Simulation summary

## Rb₂MgFeH₆ in #164
r²SCAN+rVV10 results
me*: 1.45 m0

## YIn2GaAl3N7 in Cm
mBJ results
me*: 0.31 m0

## Cs₂AuH₅ in #107
r2SCAN results
me*: 0.78 m0

## Cs₂KI₃ in #164
PBEsol results
me*: 0.33 m0

## HfSi3O8 in Immm
PBEsol results
me*: 0.80 m0

## Ba₂SrS₃ in #164
LDA results
me*: 0.43 m0

## Mo₅Se₈Te₂ in #8
rVV10 results
remark: doubtful
me*: 0.66 m0

## CsKTeSe in #156
PBEsol results
me*: 0.29 m0

## LaHfSbO₆ in #149
PBEsol results
me*: 0.53 m0

## Al₂GeS in #122
EV93 results
me*: 0.36 m0

## Mg₂MnCl₆ in #12
r2SCAN results
remark: doubtful
me*: 1.99 m0

## Pb₄AsI₅ in #12
r2SCAN results
me*: 0.21 m0

## Ba₄Cd₄P₄BrCl₃ in #160
rev-vdW-DF2 results
me*: 0.17 m0

## WMoS₂Se₂ in #26, sheet, 2 layers
LDA results
remark: doubtful
me*: 0.64 m0

## KLaSSe in #160
r2SCAN results
me*: 0.68 m0

## HfZr2S5Te in P1
r²SCAN+D3(BJ) results
remark: doubtful
me*: 0.62 m0

## NaCuTiF₆ in #149
MS1 results
me*: 5.57 m0

## Ag₃TaSSe₃ in #160
r2SCAN results
me*: 0.53 m0

## LaInZnTeSe₂ in #6
TM results
me*: 0.30 m0

## Y₄HfZr₂O₁₂ in #2
r2SCAN results
remark: doubtful
me*: 1.93 m0

## Hf₂SnN₄ in #63
mBJ results
remark: doubtful
me*: 0.84 m0

## SnGe₅Se₁₂ in #5
PBEsol results
me*: 1.00 m0

## Cs2YbBr3Cl in Immm
r2SCAN results
me*: 0.38 m0

## Ge₂Mg₂SeS₂Te in #8
M11-L results
me*: 0.51 m0